DFT results

## ZnCoAs2O7 in P21/c
r2SCAN+U results
distance to the next valence band of its spin: 0.00 eV

## Na2Y2NpSe6 in C2/m
r2SCAN+rVV10 results
distance to the next valence band of its spin: 0.00 eV

## orthorhombic Ag2NiF4 in #55
r2SCAN+U results
distance to the next valence band of its spin: 0.02 eV

## orthorhombic Ac2PuH8 in #71
r2SCAN results
distance to the next valence band of its spin: 0.03 eV